| Compound | Space group | Functional | IR intensity of the strongest mode (HSE06) [km/mol per formula unit] | Volume-normalized sum of all IR mode intensities calculated with HSE06 [km/mol per Å³] | Strongest IR line intensity normalized to the sum of all IR intensities, calculated with HSE06 [%] | Frequency of the highest optical mode at Γ calculated with the HSE06 hybrid functional, neglecting LO–TO splitting [cm^-1] |
|---|---|---|---|---|---|---|
| SrCaF4 | Cmc21, no. 36 | HSE | 238 | 14.56 | 17 | 426 |